Computed values

amorphous In-Ga oxide (In:Ga = 1:1), In atom (with a share of the trapped electrons; neighbours O at 2.10, 2.13, 2.15 and 2.18 Å; nearest metal In at 2.93 Å; 1.54 Å from the defect) at an O vacancy with one H 3.7 Å away (charge -1; as H on metal; the missing O was bonded to 1 In and 2 Ga; the metals nearest to the vacant site are In at 1.5 Å, In at 2.0 Å, In at 2.4 Å, In at 3.3 Å and Ga at 3.3 Å) / HSE06 ΔSCF on r2SCAN geometries (remark: not checked against measurements; a learned potential made the glass; it may ionize in a larger cell; metals trap two of the electrons, and in HSE06 such forms are almost never as stable as charge +1; without the cell's charged background, about 0.2 eV higher per unit of positive charge) / core-level In 3d binding-energy shift (relative to its element's mean in the defect-free film): -0.46 eV
a-In2O3, In atom (with a share of the trapped electrons; neighbours O at 2.13, 2.13, 2.21 and 2.27 Å; nearest metal In at 2.92 Å; 5.44 Å from the defect) at interstitial H (charge -1; as a hydroxyl; nearest metals In at 2.6 Å, In at 2.7 Å, In at 2.7 Å, In at 2.7 Å and In at 2.9 Å) / r2SCAN ΔSCF (remark: not checked against measurements; a learned potential made the glass; it may ionize in a larger cell; metals trap two of the electrons, and in HSE06 such forms are almost never as stable as charge +1; without the cell's charged background, about 0.2 eV higher per unit of positive charge) / core-level In 3d binding-energy shift (relative to its element's mean in the defect-free film): -0.56 eV
amorphous InGaZnO_x (In/Ga/Zn molar ratio 3/2/1), In atom (with a share of the trapped electrons; neighbours O at 2.09, 2.10, 2.22 and 2.22 Å; nearest metal Ga at 2.70 Å; 3.15 Å from the defect) at interstitial H (charge -1; as a hydroxyl; nearest metals Ga at 2.3 Å, In at 2.3 Å, In at 2.6 Å, In at 2.9 Å and Ga at 2.9 Å) / LAK ΔSCF on r2SCAN geometries (remark: not checked against measurements; a learned potential made the glass; it may ionize in a larger cell; metals trap two of the electrons, and in HSE06 such forms are almost never as stable as charge +1; without the cell's charged background, about 0.2 eV higher per unit of positive charge) / core-level In 3d binding-energy shift (relative to its element's mean in the defect-free film): -0.76 eV
amorphous InGaZnO_x (In/Ga/Zn molar ratio 2/1/3), In atom (with a share of the trapped electrons; neighbours O at 2.16, 2.19, 2.25 and 2.35 Å; nearest metal Zn at 2.81 Å; 1.76 Å from the defect) at an O vacancy (charge 0; the missing O was bonded to 2 In and 2 Zn; nearest metals Zn at 1.4 Å, In at 1.8 Å, Zn at 1.9 Å, In at 2.5 Å and In at 3.5 Å) / HSE06 ΔSCF on r2SCAN geometries (remark: not checked against measurements; a learned potential made the glass) / core-level In 3d binding-energy shift (relative to its element's mean in the defect-free film): -0.01 eV
a-In-Ga-O (cation ratio In:Ga = 1:2), In atom (with a share of the trapped electrons; neighbours O at 2.12, 2.19 and 2.28 Å; H at 2.18 Å; nearest metal In at 2.87 Å; 2.06 Å from the defect) at an O vacancy holding one H (charge -1; as H on metal; the missing O was bonded to 1 In and 2 Ga; nearest metals Ga at 1.8 Å, In at 2.1 Å, Ga at 2.4 Å, In at 3.0 Å and Ga at 3.6 Å) / LAK ΔSCF on r2SCAN geometries (remark: not checked against measurements; a learned potential made the glass; it may ionize in a larger cell; metals trap two of the electrons, and in HSE06 such forms are almost never as stable as charge +1; without the cell's charged background, about 0.2 eV higher per unit of positive charge) / core-level In 3d binding-energy shift (relative to its element's mean in the defect-free film): -0.69 eV
amorphous HfO2 on amorphous InGaZn4O7, In atom (bonded to 5 O at 2.09 to 2.33 Å; 3.8 Å from the defect's centre; 4.1 Å into the amorphous InGaZn4O7 from the interface) at a Zn vacancy with added H (charge +2; spin moment 1 μB; 2.5 Å into the amorphous InGaZn4O7 from the interface) in a stack / r2SCAN ΔSCF on HSE06 geometries (remark: atoms' shifts narrowly missed their lab check; one small model of the interface; the mean of any spin-split line; includes a wider rearrangement of the stack; atoms move off their sites; the passivant doesn't stay bonded at the defect) / core-level In 3d binding-energy shift (relative to the same atom without the defect): -0.17 eV
amorphous In-Ga-Zn oxide (In:Ga:Zn = 3:1:1), In atom (with a share of the trapped electrons; neighbours O at 2.07, 2.27, 2.30 and 2.46 Å; nearest metal Zn at 2.55 Å; 1.92 Å from the defect) at an O vacancy holding one H (charge -1; as H on metal; the missing O was bonded to 2 In and 2 Zn; nearest metals Zn at 1.7 Å, In at 1.9 Å, Zn at 2.2 Å, In at 2.4 Å and Zn at 3.3 Å) / r2SCAN ΔSCF (remark: not checked against measurements; a learned potential made the glass; it may ionize in a larger cell; metals trap two of the electrons, and in HSE06 such forms are almost never as stable as charge +1; without the cell's charged background, about 0.2 eV higher per unit of positive charge) / core-level In 3d binding-energy shift (relative to its element's mean in the defect-free film): -0.61 eV
ZB indium monophosphide, substitutional Cd impurity at the In site paired with a P-site vacancy (Cd_In–V_P), charge 0, atom: In with 3 P at 2.61 to 2.67 Å and 1 In at 3.19 Å, 2.1 Å from the defect / HSE06 ΔSCF on r2SCAN geometries (remark: such values missed their lab check, which had only other elements; one k-point can split like atoms by about 0.3 eV) / core-level In 3d binding-energy shift (relative to the perfect crystal): -0.01 eV